compound & symmetry & case & theory & result \\
\hline
AlBN$_2$ & R3m, no. 160 & ε_[0001] = +1.6%, uniaxial & CHGNet 0.3.0 (machine-learned potential) & energy relative to the unstrained cell 2.550 meV/atom; uniaxial stress, positive in tension 6.521 GPa \\
BeZn4S4Te & R3m & -1.2% uniaxial strain along [11-20] & r²SCAN & energy relative to the unstrained cell 0.846 meV/atom; uniaxial stress, positive in tension -1.128 GPa \\
Zn$_2$SSe & P3m1, no. 156 & ε_[0001] = +2.25%, uniaxial & LDA & energy relative to the unstrained cell 3.748 meV/atom; uniaxial stress, positive in tension 2.888 GPa \\
BeO & I4/m, no. 87 & (001) biaxial strain, ε = +1.5% & PBEsol & energy relative to the unstrained cell 3.916 meV/atom; mean in-plane stress, positive in tension 5.457 GPa \\
epsilon-InSe & - & ε_[0001] = -1%, uniaxial & rev-vdW-DF2 & energy relative to the unstrained cell 0.293 meV/atom; uniaxial stress, positive in tension -0.284 GPa \\
BaTaNbO6 & Cm & +1.5% uniaxial strain along [001] & LDA & energy relative to the unstrained cell 1.485 meV/atom; uniaxial stress, positive in tension 2.033 GPa \\
GeSi5 & I-4m2 & -2.4% uniaxial strain along [001], other dimensions held & GFN1-xTB (tight binding) & energy relative to the unstrained cell 5.155 meV/atom; uniaxial stress, positive in tension -3.127 GPa \\
MgTe & R-3m, no. 166 & biaxially strained by +1% in the (0001) plane, cell otherwise fixed & r²SCAN+D3(BJ) & energy relative to the unstrained cell 1.741 meV/atom; mean in-plane stress, positive in tension 0.842 GPa \\
B3PAsSb & P3m1 & +1.6% uniaxial strain along [0001], other dimensions held & r²SCAN & energy relative to the unstrained cell 3.701 meV/atom; uniaxial stress, positive in tension 5.141 GPa \\
rock-salt ZnO & Fm-3m & -1% uniaxial strain along [001] & LDA & energy relative to the unstrained cell 0.474 meV/atom; uniaxial stress, positive in tension -1.639 GPa \\
Lu$_2$OSeF$_2$ & R-3m, no. 166 & (11-20) biaxial strain, ε = +1% & r²SCAN & energy relative to the unstrained cell 1.819 meV/atom; mean in-plane stress, positive in tension 1.923 GPa \\
Sr$_4$ZnCdBi$_4$ & Cm, no. 8 & (001) biaxial strain, ε = +2.4% & r²SCAN+rVV10 & energy relative to the unstrained cell 7.281 meV/atom; mean in-plane stress, positive in tension 1.444 GPa \\